DFT results

Task: estimate the r²SCAN result for Sr₄NiFeGe₂O₁₂ (P4/mmm) (remark: the magnetic order is undecided).
Answer: highest magnetic moment on any atom 2.78 μ_B, magnetisation μ_0M 0.21 T, magnitude of the spin polarisation P at the Fermi energy 17 % and E(lowest non-FM order) − E(FM) 4 meV per magnetic atom

Q: What does HSEsol give for Cs₁₆Ag₇Bi₈RhCl₄₈ (Fm-3m) (remark: the magnetic order is undecided)?
A: The highest magnetic moment on any atom is 1.53 μ_B and the magnetisation μ_0M is 0.01 T.

Task: estimate the r2SCAN+rVV10 result for Zn₃₇Mn₂PtTe₄₀ (Pm).
Answer: highest magnetic moment on any atom 4.33 μ_B, magnetisation μ_0M 0.00 T and E(lowest non-FM order) − E(FM) -2 meV per magnetic atom

Task: estimate the r²SCAN result for Ir5Si4 (R-3m) (remark: the magnetic order is undecided).
Answer: highest magnetic moment on any atom 0.07 μ_B, magnetisation μ_0M 0.03 T, magnitude of the spin polarisation P at the Fermi energy 32 % and E(lowest non-FM order) − E(FM) 0.0 meV per magnetic atom

Task: estimate the r²SCAN result for CuTiSe₂ (P2₁/m).
Answer: highest magnetic moment on any atom 0.84 μ_B, magnetisation μ_0M 0.15 T, magnitude of the spin polarisation P at the Fermi energy 100 % and E(lowest non-FM order) − E(FM) 5 meV per magnetic atom

Q: What does r²SCAN give for Ni₅Pt₄ (C2/m) (remark: the magnetic order is undecided)?
A: The highest magnetic moment on any atom is 1.06 μ_B, the magnetisation μ_0M is 0.58 T, the magnitude of the spin polarisation P at the Fermi energy is 59 % and the E(lowest non-FM order) − E(FM) is 2.9 meV per magnetic atom.

Q: What does r2SCAN+rVV10 give for TiNb₁₂Se₂₅ (Pm) (remark: the magnetic order is undecided)?
A: The highest magnetic moment on any atom is 0.68 μ_B, the magnetisation μ_0M is 0.09 T, the magnitude of the spin polarisation P at the Fermi energy is 33 % and the E(lowest non-FM order) − E(FM) is -1 meV per magnetic atom.

Task: estimate the HSE06 result for O3-type NaCrO₂.
Answer: highest magnetic moment on any atom 2.47 μ_B, magnetisation μ_0M 0.00 T and E(lowest non-FM order) − E(FM) -25 meV per magnetic atom

Q: What does r²SCAN give for RhV₂₆N₂₇ (P-6m2) (remark: the magnetic order is undecided)?
A: The highest magnetic moment on any atom is 0.67 μ_B, the magnetisation μ_0M is 0.04 T and the magnitude of the spin polarisation P at the Fermi energy is 7 %.

Q: What does r²SCAN give for Sc₂MgC (P6₃/mmc) (remark: the magnetic order is undecided)?
A: The highest magnetic moment on any atom is 0.21 μ_B, the magnetisation μ_0M is 0.04 T, the magnitude of the spin polarisation P at the Fermi energy is 9 % and the E(lowest non-FM order) − E(FM) is 0.0 meV per magnetic atom.

Q: What does r2SCAN+U give for MnIn(PO₄)₂ (P-1) (remark: the magnetic order is undecided)?
A: The highest magnetic moment on any atom is 3.31 μ_B, the magnetisation μ_0M is 0.34 T and the E(lowest non-FM order) − E(FM) is -0.2 meV per magnetic atom.

Task: estimate the r²SCAN result for Mn₃V₃O₈ (C2/m).
Answer: highest magnetic moment on any atom 3.89 μ_B, magnetisation μ_0M 0.31 T and E(lowest non-FM order) − E(FM) -44 meV per magnetic atom

Task: estimate the r2SCAN0 result for LiSr₁₅(O₂)₁₆ (Cm) (remark: the magnetic order is undecided).
Answer: highest magnetic moment on any atom 0.35 μ_B and magnetisation μ_0M 0.02 T

Task: estimate the r²SCAN result for RbBa₃Ir₆O₁₉ (R3).
Answer: highest magnetic moment on any atom 0.40 μ_B, magnetisation μ_0M 0.00 T, magnitude of the spin polarisation P at the Fermi energy 0.00 % and E(lowest non-FM order) − E(FM) -9 meV per magnetic atom

Q: What does HSE06 give for AlCrO3 (R32)?
A: The highest magnetic moment on any atom is 2.41 μ_B, the magnetisation μ_0M is 0.00 T and the E(lowest non-FM order) − E(FM) is -36 meV per magnetic atom.

Task: estimate the r²SCAN result for Mn2GaO6 (Pbcn).
Answer: highest magnetic moment on any atom 2.38 μ_B, magnetisation μ_0M 0.70 T and E(lowest non-FM order) − E(FM) 11 meV per magnetic atom